Relaxed structures from a DFT study of interstitial Na at the Cd core of the Frank partial of interstitial type in CdTe (F-43m)

They can include metastable forms and reference structures, such as a clean host or a free molecule. Learned potentials proposed many of the starting structures, and made any amorphous part.

The defect in the dipole's cell (Cd312NaTe312, charge +2, net moment 1 μB), relaxed in r2SCAN:
625
Lattice="24.1519 -24.6526 0.0031 23.9229 24.6526 -0.1369 0 0 18.5481" pbc="T T T"
Te 33.371 -8.504 -0.06
Cd 28.043 -7.136 -0.052
Te 28.087 -4.292 -0.064
Te 39.041 -2.071 -0.087
Te 22.629 -0.445 -0.052
Cd 25.345 0.464 -0.06
Te 25.328 3.318 -0.073
Cd 28.047 4.24 -0.086
Te 41.401 5.083 -0.117
Cd 35.772 5.267 -0.052
Te 19.884 7.141 -0.07
Te 28.062 7.099 -0.088
Cd 22.606 8.014 -0.082
Te 36.008 8.04 -0.115
Cd 30.71 8.172 -0.083
Cd 38.563 9.359 -0.1
Te 22.696 10.867 -0.092
Te 30.774 11.032 -0.099
Te 14.657 11.642 -0.069
Cd 25.386 11.8 -0.098
Cd 17.433 12.191 -0.081
Cd 33.317 12.345 -0.088
Te 25.438 14.644 -0.106
Cd 28.094 15.648 -0.108
Te 28.095 18.484 -0.114
Cd 25.469 -22.22 0.025
Te 25.301 -19.4 0.003
Cd 20.112 -18.509 0.005
Cd 27.943 -18.427 -0.009
Te 20.017 -15.706 0.003
Te 27.94 -15.61 -0.014
Cd 30.632 -14.764 -0.018
Cd 22.656 -14.655 -0.012
Te 14.711 -12.478 0.035
Te 30.643 -11.946 -0.033
Te 22.646 -11.828 -0.016
Cd 33.412 -11.362 -0.042
Cd 17.288 -11.228 0.01
Cd 25.316 -10.858 -0.028
Te 9.531 -9.473 0.028
Te 17.381 -8.391 0.005
Cd 12.076 -8.15 0.044
Te 25.342 -8.021 -0.038
Cd 19.96 -7.151 -0.017
Cd 6.785 -5.09 0.035
Te 19.984 -4.294 -0.022
Cd 22.658 -3.301 -0.04
Te 6.73 -2.272 0.02
Cd 4.072 -1.382 0.017
Cd 17.074 0.317 -0.035
Te 3.945 1.437 -0.011
Te 17.036 3.33 0.014
Cd 19.762 4.256 -0.046
Te 11.875 8.563 0.024
Cd 14.714 8.769 -0.041
Te 12.246 -5.326 0.065
Cd 36.801 -0.37 0.102
Cd 11.842 5.805 0.303
Te 8.101 1.565 2.022
Cd 13.69 -1.012 2.102
Te 37.45 -9.05 2.233
Te 40.266 -5.799 2.209
Cd 43.034 -5.189 2.2
Te 16.025 -4.673 2.248
Te 32.134 -4.522 2.221
Cd 34.933 -4.016 2.224
Te 43.18 -2.374 2.184
Cd 40.579 -1.433 2.194
Cd 8.085 -1.232 2.244
Cd 29.464 0.424 2.181
Te 40.488 1.365 2.185
Cd 37.687 1.707 2.181
Cd 5.404 2.405 2.198
Cd 45.469 2.385 2.198
Te 29.457 3.305 2.232
Te 12.877 4.114 2.241
Cd 23.919 4.23 2.249
Cd 32.101 4.403 2.191
Te 37.405 4.506 2.17
Cd 39.977 5.768 2.215
Te 23.979 7.083 2.237
Te 32.103 7.28 2.245
Cd 26.677 8.027 2.228
Cd 18.61 8.221 2.248
Te 26.746 10.876 2.22
Te 18.663 11.082 2.236
Te 34.716 11.536 2.23
Cd 21.393 11.865 2.227
Cd 29.398 11.926 2.22
Cd 13.36 12.729 2.245
Te 21.431 14.706 2.211
Te 29.473 14.774 2.208
Cd 24.122 15.608 2.211
Cd 16.105 16.022 2.224
Cd 32.06 15.98 2.209
Te 24.121 18.444 2.199
Cd 26.774 19.429 2.2
Cd 24.128 23.232 2.191
Te 24.182 -23.25 2.305
Te 21.388 -19.452 2.332
Cd 24.021 -18.421 2.32
Te 16.036 -16.075 2.346
Te 31.941 -15.741 2.29
Te 23.97 -15.599 2.312
Cd 18.636 -14.891 2.333
Cd 26.631 -14.636 2.299
Te 34.706 -12.346 2.304
Te 18.676 -12.065 2.323
Te 26.643 -11.808 2.294
Cd 21.29 -10.918 2.307
Cd 29.345 -10.947 2.286
Te 21.331 -8.075 2.298
Te 29.367 -8.111 2.272
Cd 15.966 -7.527 2.296
Cd 32.113 -7.393 2.253
Cd 24.001 -7.077 2.287
Te 8.246 -5.846 2.325
Te 24.045 -4.229 2.274
Cd 18.58 -3.39 2.299
Cd 26.747 -3.311 2.254
Te 2.841 -2.388 2.342
Te 34.92 -1.071 2.264
Te 18.522 -0.506 2.292
Te 26.744 -0.457 2.263
Cd 21.221 0.478 2.264
Te 21.184 3.339 2.27
Cd 15.665 4.589 2.257
Te 5.069 5.215 2.289
Cd 7.717 6.104 2.291
Te 15.859 7.509 2.264
Cd 34.596 8.695 2.262
Cd 13.31 -11.733 2.37
Te 13.448 -8.901 2.383
Cd 10.824 -4.589 2.379
Cd 10.556 9.479 2.375
Te 10.896 -1.752 2.469
Cd 36.962 -0.339 4.188
Cd 38.927 -4.855 4.516
Cd 44.403 -1.408 4.528
Te 30.884 -0.548 4.539
Te 44.251 1.399 4.54
Te 4.024 1.451 4.494
Te 33.53 3.36 4.515
Cd 28.049 4.247 4.542
Cd 35.898 4.968 4.534
Cd 11.799 5.473 4.452
Te 28.057 7.103 4.55
Cd 38.517 9.276 4.529
Te 22.701 10.868 4.542
Te 30.77 11.032 4.544
Cd 25.39 11.806 4.537
Cd 33.307 12.359 4.534
Te 25.449 14.65 4.524
Te 17.393 14.999 4.539
Cd 20.142 15.687 4.533
Cd 28.107 15.66 4.525
Te 20.153 18.513 4.528
Te 28.127 18.498 4.505
Cd 22.834 19.418 4.521
Te 22.87 22.251 4.516
Cd 25.533 -22.232 4.555
Te 25.317 -19.41 4.623
Cd 27.957 -18.434 4.61
Te 27.939 -15.614 4.61
Cd 30.626 -14.76 4.591
Cd 22.661 -14.641 4.634
Te 30.647 -11.94 4.603
Te 22.655 -11.813 4.628
Cd 33.406 -11.316 4.621
Cd 17.275 -11.226 4.632
Cd 25.327 -10.839 4.616
Te 33.379 -8.466 4.583
Te 17.363 -8.383 4.611
Te 25.366 -8 4.606
Cd 36.164 -7.995 4.566
Cd 19.953 -7.17 4.616
Cd 28.067 -7.1 4.594
Cd 6.819 -5.062 4.621
Te 36.121 -5.098 4.572
Te 19.994 -4.311 4.598
Te 28.134 -4.247 4.575
Cd 14.712 -3.921 4.64
Cd 30.876 -3.449 4.552
Cd 22.663 -3.302 4.589
Te 6.853 -2.232 4.584
Te 39.155 -2.032 4.556
Cd 4.172 -1.366 4.622
Te 22.639 -0.446 4.578
Cd 17.123 0.415 4.619
Cd 25.348 0.472 4.575
Cd 33.531 0.45 4.579
Cd 8.986 2.369 4.555
Cd 41.618 2.354 4.566
Te 25.334 3.323 4.57
Te 16.989 3.369 4.575
Cd 19.742 4.257 4.579
Te 41.378 5.121 4.56
Te 8.99 5.174 4.614
Te 19.882 7.141 4.568
Te 36.019 7.835 4.552
Cd 22.606 8.014 4.556
Cd 30.704 8.172 4.56
Te 11.857 8.32 4.626
Cd 14.664 8.733 4.564
Te 14.62 11.602 4.563
Cd 17.398 12.158 4.551
Cd 20.098 -18.507 4.654
Te 20.025 -15.702 4.653
Te 14.723 -12.543 4.663
Te 9.523 -9.462 4.671
Cd 12.049 -8.098 4.698
Te 14.603 -1.065 4.69
Te 12.157 -5.268 4.768
Te 11.728 1.769 4.951
Cd 11.569 -1.09 5.096
Te 40.253 -5.797 6.844
Cd 43.013 -5.176 6.849
Cd 34.992 -3.717 6.837
Te 35.199 -0.713 6.804
Te 7.685 1.407 6.818
Cd 45.626 2.4 6.789
Cd 34.577 8.696 6.825
Te 34.712 11.531 6.837
Te 21.437 14.694 6.847
Te 29.463 14.772 6.85
Cd 24.127 15.602 6.841
Cd 32.045 15.987 6.849
Te 24.148 18.438 6.825
Cd 26.803 19.431 6.821
Cd 24.191 23.247 6.799
Te 24.326 -23.234 6.909
Te 29.217 -19.394 6.942
Cd 24.046 -18.411 6.941
Te 31.923 -15.704 6.921
Te 23.996 -15.589 6.944
Cd 26.659 -14.623 6.934
Te 34.712 -12.395 6.914
Te 26.667 -11.792 6.93
Cd 21.283 -10.914 6.946
Cd 29.366 -10.914 6.921
Te 37.459 -9.075 6.874
Te 21.329 -8.069 6.937
Te 29.415 -8.07 6.908
Cd 32.166 -7.325 6.903
Cd 23.999 -7.067 6.92
Te 16.113 -4.743 6.938
Te 32.227 -4.438 6.875
Te 24.049 -4.218 6.911
Cd 18.628 -3.374 6.917
Cd 26.754 -3.306 6.891
Te 2.9 -2.384 6.929
Te 43.13 -2.357 6.851
Cd 40.54 -1.371 6.937
Te 18.567 -0.498 6.915
Te 26.775 -0.45 6.887
Cd 21.252 0.485 6.898
Cd 29.49 0.45 6.857
Te 40.266 1.393 6.856
Cd 5.079 2.449 6.901
Te 21.175 3.346 6.898
Te 29.462 3.313 6.868
Cd 23.908 4.238 6.881
Cd 32.135 4.326 6.861
Te 37.399 4.445 6.91
Cd 39.931 5.785 6.894
Cd 7.728 6.156 6.921
Te 23.979 7.088 6.876
Te 32.117 7.213 6.855
Te 15.831 7.495 6.898
Cd 26.677 8.031 6.866
Cd 18.602 8.214 6.884
Cd 10.557 9.41 6.916
Te 26.743 10.879 6.859
Te 18.655 11.073 6.868
Cd 21.389 11.854 6.858
Cd 29.397 11.925 6.862
Cd 13.36 12.709 6.888
Cd 16.111 16.024 6.856
Te 21.421 -19.447 6.957
Te 16.016 -16.06 6.998
Cd 18.619 -14.881 6.965
Te 18.664 -12.052 6.956
Cd 13.317 -11.759 6.973
Te 13.463 -8.929 6.987
Cd 15.996 -7.591 6.957
Te 8.181 -5.839 6.973
Cd 8.093 -1.403 6.973
Cd 15.924 4.542 6.965
Cd 10.711 -4.511 7.101
Te 12.997 4.731 7.107
Te 10.768 -1.742 7.614
Te 12.032 2.15 7.658
Cd 37.83 2.004 8.22
Te 14.55 -0.904 8.824
Cd 9.235 2.531 8.818
Cd 41.768 2.282 9.047
Te 36.102 -5.091 9.122
Cd 44.484 -1.421 9.133
Cd 33.559 0.486 9.053
Te 44.393 1.387 9.114
Te 20.179 18.518 9.149
Cd 22.864 19.413 9.145
Te 22.945 22.243 9.126
Te 30.648 -11.938 9.241
Cd 33.417 -11.355 9.233
Cd 25.33 -10.835 9.245
Te 33.377 -8.493 9.215
Te 25.37 -7.995 9.235
Cd 36.152 -7.992 9.176
Cd 28.072 -7.097 9.222
Cd 38.922 -4.909 9.183
Te 28.141 -4.241 9.208
Cd 14.685 -3.745 9.165
Cd 30.88 -3.442 9.193
Cd 22.668 -3.295 9.233
Te 39.04 -2.087 9.199
Te 30.919 -0.535 9.171
Te 22.651 -0.438 9.222
Cd 17.067 0.318 9.238
Cd 25.37 0.47 9.212
Te 25.328 3.322 9.199
Te 33.591 3.395 9.182
Cd 19.758 4.259 9.227
Cd 28.037 4.25 9.18
Te 41.43 5.065 9.158
Cd 35.883 5.197 9.164
Te 9.069 5.27 9.23
Te 19.879 7.142 9.203
Te 28.063 7.103 9.182
Cd 22.598 8.018 9.19
Te 35.963 8.01 9.192
Cd 30.728 8.138 9.175
Cd 14.713 8.763 9.232
Cd 38.513 9.334 9.172
Te 22.69 10.87 9.184
Te 30.781 11.003 9.169
Te 14.659 11.636 9.202
Cd 25.379 11.803 9.174
Cd 17.435 12.182 9.19
Cd 33.317 12.334 9.158
Te 25.434 14.645 9.166
Te 17.413 15.017 9.171
Cd 20.164 15.695 9.168
Cd 28.088 15.655 9.163
Te 28.092 18.488 9.157
Cd 25.468 -22.221 9.287
Te 25.302 -19.399 9.269
Cd 20.121 -18.502 9.274
Cd 27.943 -18.425 9.262
Te 20.03 -15.699 9.274
Te 27.944 -15.607 9.258
Cd 30.635 -14.757 9.255
Cd 22.668 -14.643 9.26
Te 14.706 -12.494 9.312
Te 22.66 -11.814 9.258
Cd 17.28 -11.234 9.283
Te 9.53 -9.481 9.291
Te 17.384 -8.394 9.279
Cd 12.074 -8.152 9.31
Cd 19.963 -7.149 9.257
Te 12.244 -5.328 9.336
Cd 6.783 -5.089 9.305
Te 19.994 -4.291 9.252
Te 6.73 -2.271 9.293
Cd 4.071 -1.382 9.291
Te 3.945 1.436 9.257
Te 17.033 3.33 9.287
Te 11.874 8.562 9.298
Cd 36.868 -0.295 9.459
Cd 11.839 5.805 9.578
Cd 37.797 1.83 11.235
Te 8.095 1.565 11.297
Te 43.197 -2.371 11.447
Cd 40.605 -1.399 11.438
Cd 13.687 -1.011 11.374
Te 37.457 -9.061 11.495
Te 29.374 -8.098 11.547
Cd 32.123 -7.394 11.536
Te 40.285 -5.823 11.482
Te 16.025 -4.669 11.519
Te 32.149 -4.517 11.52
Te 24.065 -4.217 11.544
Cd 34.936 -3.961 11.463
Cd 26.769 -3.304 11.534
Cd 8.081 -1.232 11.518
Te 34.87 -0.983 11.452
Te 26.805 -0.447 11.518
Cd 21.22 0.48 11.529
Cd 29.526 0.462 11.508
Te 40.574 1.4 11.455
Cd 5.397 2.403 11.472
Cd 45.518 2.401 11.486
Te 21.181 3.341 11.541
Te 29.448 3.318 11.505
Te 12.875 4.112 11.513
Cd 23.914 4.236 11.521
Cd 32.115 4.317 11.49
Cd 15.663 4.588 11.531
Te 37.416 4.606 11.511
Cd 40.029 5.798 11.474
Te 23.972 7.087 11.508
Te 32.113 7.211 11.5
Te 15.858 7.507 11.539
Cd 26.669 8.03 11.496
Cd 18.609 8.219 11.525
Cd 34.548 8.733 11.523
Te 26.743 10.878 11.489
Te 18.662 11.08 11.513
Te 34.7 11.564 11.499
Cd 21.391 11.864 11.507
Cd 29.396 11.929 11.473
Cd 13.361 12.719 11.515
Te 21.433 14.704 11.497
Te 29.472 14.775 11.474
Cd 24.124 15.603 11.489
Cd 16.115 16.003 11.495
Cd 32.061 15.979 11.47
Te 24.127 18.438 11.48
Cd 26.779 19.428 11.479
Cd 18.893 19.469 11.471
Cd 24.144 23.231 11.481
Te 24.221 -23.252 11.59
Te 21.405 -19.443 11.604
Cd 24.037 -18.415 11.593
Te 16.044 -16.052 11.61
Te 31.94 -15.743 11.562
Te 23.979 -15.593 11.584
Cd 18.648 -14.878 11.598
Cd 26.639 -14.628 11.571
Te 34.705 -12.348 11.578
Te 18.682 -12.053 11.596
Te 26.648 -11.8 11.567
Cd 13.305 -11.724 11.633
Cd 21.298 -10.909 11.577
Cd 29.349 -10.936 11.558
Te 21.341 -8.066 11.57
Cd 15.966 -7.523 11.565
Cd 24.012 -7.067 11.558
Te 8.245 -5.846 11.594
Cd 10.822 -4.588 11.649
Cd 18.581 -3.388 11.569
Te 2.856 -2.39 11.625
Te 18.522 -0.504 11.561
Te 5.064 5.214 11.562
Cd 7.713 6.102 11.563
Cd 10.555 9.477 11.649
Te 13.446 -8.893 11.653
Te 10.893 -1.75 11.742
Cd 36.888 -0.305 13.5
Te 39.092 -2.056 13.711
Cd 11.797 5.47 13.725
Cd 36.158 -8.013 13.819
Te 36.12 -5.125 13.785
Cd 38.929 -4.872 13.777
Cd 44.399 -1.435 13.809
Te 22.641 -0.445 13.836
Cd 25.351 0.47 13.818
Te 4.032 1.45 13.778
Te 44.311 1.381 13.823
Cd 8.982 2.368 13.829
Te 25.328 3.322 13.835
Te 16.989 3.371 13.849
Te 33.516 3.366 13.843
Cd 28.041 4.246 13.841
Cd 35.753 5.135 13.771
Te 41.415 5.1 13.818
Te 19.882 7.142 13.844
Te 28.048 7.103 13.814
Te 35.982 7.944 13.834
Cd 22.607 8.014 13.834
Cd 30.689 8.18 13.784
Cd 14.664 8.732 13.84
Cd 38.533 9.305 13.787
Te 22.702 10.867 13.82
Te 30.765 11.038 13.796
Te 14.62 11.6 13.838
Cd 25.393 11.804 13.812
Cd 17.398 12.154 13.829
Cd 33.294 12.379 13.805
Te 25.452 14.648 13.802
Te 17.394 14.994 13.819
Cd 20.14 15.697 13.814
Cd 28.111 15.658 13.797
Te 20.15 18.524 13.812
Te 28.131 18.496 13.782
Cd 22.838 19.411 13.8
Te 22.871 22.244 13.797
Cd 25.543 -22.231 13.851
Te 25.318 -19.41 13.902
Cd 20.129 -18.5 13.929
Cd 27.959 -18.436 13.886
Te 20.032 -15.699 13.92
Te 27.938 -15.617 13.884
Cd 30.625 -14.765 13.863
Cd 22.669 -14.639 13.905
Te 14.718 -12.52 13.935
Te 30.642 -11.945 13.874
Te 22.657 -11.812 13.9
Cd 33.402 -11.324 13.896
Cd 17.277 -11.218 13.903
Cd 25.328 -10.838 13.889
Te 9.517 -9.444 13.943
Te 33.373 -8.476 13.864
Te 17.362 -8.376 13.882
Te 25.365 -7.999 13.88
Cd 19.955 -7.167 13.886
Cd 28.067 -7.1 13.872
Cd 6.824 -5.065 13.896
Te 19.994 -4.308 13.867
Te 28.132 -4.246 13.859
Cd 14.712 -3.917 13.911
Cd 30.875 -3.452 13.856
Cd 22.664 -3.301 13.856
Te 6.858 -2.235 13.863
Cd 4.179 -1.368 13.907
Te 30.876 -0.545 13.852
Cd 17.123 0.416 13.89
Cd 41.7 2.327 13.864
Cd 19.743 4.258 13.854
Te 8.988 5.173 13.887
Te 11.857 8.318 13.899
Cd 12.048 -8.091 13.969
Te 12.156 -5.261 14.04
Te 14.602 -1.061 13.961
Cd 33.518 0.432 14.011
Te 11.725 1.77 14.224
Cd 37.795 2.202 14.232
Cd 11.567 -1.09 14.369
Te 35.29 -0.89 15.942
Te 37.45 -9.076 16.142
Te 40.238 -5.799 16.116
Cd 42.991 -5.144 16.117
Cd 34.972 -3.813 16.058
Te 43.042 -2.32 16.108
Cd 40.415 -1.368 16.097
Te 26.717 -0.461 16.147
Te 7.689 1.406 16.097
Te 40.146 1.43 16.092
Cd 45.624 2.398 16.099
Te 29.451 3.299 16.143
Te 37.395 4.46 16.108
Cd 39.976 5.799 16.124
Te 23.983 7.083 16.149
Te 32.075 7.298 16.11
Cd 26.682 8.029 16.143
Cd 34.533 8.751 16.126
Te 26.746 10.877 16.132
Te 18.656 11.075 16.148
Te 34.698 11.576 16.119
Cd 21.39 11.856 16.136
Cd 29.399 11.924 16.127
Te 21.438 14.697 16.124
Te 29.466 14.772 16.121
Cd 24.129 15.602 16.119
Cd 16.101 16.023 16.129
Cd 32.047 15.989 16.13
Te 24.149 18.438 16.107
Cd 26.805 19.428 16.099
Cd 24.184 23.245 16.082
Te 24.323 -23.236 16.2
Te 21.422 -19.45 16.243
Te 29.218 -19.394 16.219
Cd 24.049 -18.414 16.221
Te 31.922 -15.707 16.195
Te 23.99 -15.593 16.22
Cd 18.63 -14.879 16.231
Cd 26.655 -14.632 16.209
Te 34.71 -12.4 16.188
Te 18.661 -12.051 16.226
Te 26.658 -11.802 16.204
Cd 13.314 -11.744 16.248
Cd 21.281 -10.917 16.217
Cd 29.359 -10.931 16.194
Te 21.32 -8.073 16.209
Te 29.399 -8.091 16.184
Cd 15.996 -7.586 16.229
Cd 32.145 -7.337 16.183
Cd 23.989 -7.075 16.193
Te 16.112 -4.739 16.21
Te 32.194 -4.462 16.175
Te 24.029 -4.228 16.182
Cd 18.629 -3.373 16.188
Cd 26.732 -3.314 16.174
Te 2.894 -2.386 16.209
Te 18.567 -0.497 16.184
Cd 29.432 0.412 16.206
Cd 21.254 0.483 16.162
Cd 5.084 2.451 16.184
Te 21.176 3.344 16.17
Cd 23.911 4.231 16.158
Cd 32.085 4.427 16.164
Cd 15.926 4.544 16.24
Cd 7.729 6.154 16.195
Te 15.833 7.497 16.175
Cd 18.604 8.215 16.162
Cd 10.556 9.405 16.19
Cd 13.357 12.709 16.16
Te 16.022 -16.053 16.254
Te 13.46 -8.916 16.261
Te 8.185 -5.836 16.251
Cd 8.098 -1.404 16.251
Cd 10.715 -4.51 16.378
Te 12.999 4.731 16.38
Te 10.774 -1.74 16.89
Te 12.035 2.148 16.931
Cd 37.685 2.105 17.765
Te 14.555 -0.904 18.101
Cd 9.242 2.532 18.093
Na 33.591 0.532 18.309
Cd 41.671 2.308 18.344
Te 36.089 -5.107 18.399
Cd 38.901 -4.897 18.446
Cd 14.689 -3.745 18.441
Cd 44.423 -1.426 18.391
Te 44.298 1.387 18.378
Te 33.555 3.59 18.437
Te 17.405 15.028 18.45
Cd 20.156 15.707 18.436
Te 20.162 18.533 18.412
Cd 22.85 19.422 18.417
Te 22.896 22.255 18.393
Cd 36.147 -7.997 18.451
Cd 30.796 -3.407 18.468
Te 30.812 -0.574 18.46
Te 9.072 5.271 18.504
